{"formula": "Ca2 O2 Se1 Te1 Zn2", "sg": "#156", "xc": "PBEsol", "remark": "doubtful", "static dielectric constant ε0": 12.9}